Calculated properties

With HISS, we obtain for Ir₅Co (space group P4/mmm) an electronic density of states near the Fermi level (within about 0.4 eV) of 0.538 states/eV per atom, a spin polarisation in the vicinity of the Fermi level of 3.94 % and a maximum spin magnetic moment on a single atom of 2.457 μ_B.
With optB88-vdW, we obtain for InGeSb (space group P2₁3) an electronic density of states near the Fermi level (within about 0.4 eV) of 0.588 states/eV per atom.
Calculations on HgScAu₂Si₂ (space group Amm2) with HSE03 yield an electronic density of states near the Fermi level (within about 0.4 eV) of 0.247 states/eV per atom.
Calculations on Y₆NbO₁₂ (space group R-3) with revTPSS yield an electronic density of states near the Fermi level (within about 0.4 eV) of 0.585 states/eV per atom.
Calculations on V₆Mo₃MnCr₂ (space group Cmmm) (-1.2% axial strain in the [010] direction) with AM05 yield an electronic density of states near the Fermi level (within about 0.4 eV) of 0.787 states/eV per atom.
With optPBE-vdW, we obtain for iron carbodiimide (FeCN₂) (space group P-6m2) an electronic density of states near the Fermi level (within about 0.4 eV) of 0.513 states/eV per atom and a maximum spin magnetic moment on a single atom of 3.372 μ_B.
With HSE, we obtain for RuRh (space group P4/mmm) an electronic density of states near the Fermi level (within about 0.4 eV) of 0.790 states/eV per atom.
With r²SCAN, we obtain for Ni₈AgAu (space group P2/m) an electronic density of states near the Fermi level (within about 0.4 eV) of 1.059 states/eV per atom, a spin polarisation in the vicinity of the Fermi level of -71.31 %, a highest zone-center phonon frequency of the computed cell of 297.9 1/cm, a maximum spin magnetic moment on a single atom of 0.825 μ_B and an enthalpy of mixing ΔH_mix from the R-3m end members Ni₄Ag and Ni₄Au of -9.001 meV atom⁻¹.
Calculations on VCu₃Zn₂ (space group P4/mmm) with HISS yield an electronic density of states near the Fermi level (within about 0.4 eV) of 0.355 states/eV per atom.
Calculations on Si₄As₇N (space group R3) with SCAN yield an electronic density of states near the Fermi level (within about 0.4 eV) of 0.164 states/eV per atom.
Calculations on Sr2N2Cl (space group C2/c) with HSE (remark: doubtful: a missing or small moment may come from starting with too little spin, or none) yield an electronic density of states near the Fermi level (within about 0.4 eV) of 0.146 states/eV per atom.
With WC, we obtain for HfTiTe4 (space group Imm2) (remark: doubtful: the cell's symmetry or starting geometry may have kept it from a lower structure) an electronic density of states near the Fermi level (within about 0.4 eV) of 0.626 states/eV per atom.
Calculations on Ti₃NbCo₄Ni₂Al₂ (space group Cm) with LDA yield an electronic density of states near the Fermi level (within about 0.4 eV) of 0.881 states/eV per atom.
With r2SCAN+SOC, we obtain for Sc₄ZrZn (space group P4/mmm) an electronic density of states near the Fermi level (within about 0.4 eV) of 1.180 states/eV per atom.
With r²SCAN, we obtain for Hf₂ZrTi₃N₆ (space group C2/m) (at 3 gigapascals) an electronic density of states near the Fermi level (within about 0.4 eV) of 0.380 states/eV per atom.
With r²SCAN, we obtain for RhSn (space group P213) an electronic density of states near the Fermi level (within about 0.4 eV) of 0.354 states/eV per atom.
Calculations on TiMoGeC₃ (space group P3m1) ((0001) biaxial strain, ε = +0.8%) with LDA yield an electronic density of states near the Fermi level (within about 0.4 eV) of 0.199 states/eV per atom.
With HSE, we obtain for Mg₄Au₄AlGa₃ (space group P-43m) an electronic density of states near the Fermi level (within about 0.4 eV) of 0.333 states/eV per atom, a highest zone-center phonon frequency of the computed cell of 274.3 1/cm and an enthalpy of mixing ΔH_mix from the F-43m end members MgAuGa and MgAuAl of -1.379 meV atom⁻¹.
With rVV10, we obtain for Mo₂Pt₂Se₇Te (space group P3m1) (constrained to the Zr₂Pt₂Se₇Te lattice) (remark: doubtful: two programs disagree under rVV10) an electronic density of states near the Fermi level (within about 0.4 eV) of 0.500 states/eV per atom, a spin polarisation in the vicinity of the Fermi level of 54.43 % and a maximum spin magnetic moment on a single atom of 1.893 μ_B.
With MVS, we obtain for ZrTiFeAl₃ (space group R3m) an electronic density of states near the Fermi level (within about 0.4 eV) of 0.681 states/eV per atom, a spin polarisation in the vicinity of the Fermi level of -20.79 % and a maximum spin magnetic moment on a single atom of 2.657 μ_B.
Calculations on Sr₂CaRuO₆ (space group I4/m) with PBEsol+SOC yield an electronic density of states near the Fermi level (within about 0.4 eV) of 0.380 states/eV per atom, a maximum spin magnetic moment on a single atom of 1.217 μ_B and a maximum magnitude of the site-projected orbital moment of 0.047 μ_B.
With GGA-PBEsol, we obtain for YWO₄ (space group C2/c) an electronic density of states near the Fermi level (within about 0.4 eV) of 0.458 states/eV per atom.
With r²SCAN, we obtain for Ni₄MgIn₅Sn₂ (space group P-42m) an electronic density of states near the Fermi level (within about 0.4 eV) of 0.424 states/eV per atom, a highest zone-center phonon frequency of the computed cell of 232.8 1/cm and an enthalpy of mixing ΔH_mix from the P-43m end members Ni₄Mg₃In₅ and Ni₄In₅Sn₃ of -4.471 meV atom⁻¹.
Calculations on MnZn6CoN2 (space group I4/mmm) with TM (remark: doubtful) yield an electronic density of states near the Fermi level (within about 0.4 eV) of 0.453 states/eV per atom, a spin polarisation in the vicinity of the Fermi level of 13.51 % and a maximum spin magnetic moment on a single atom of 2.553 μ_B.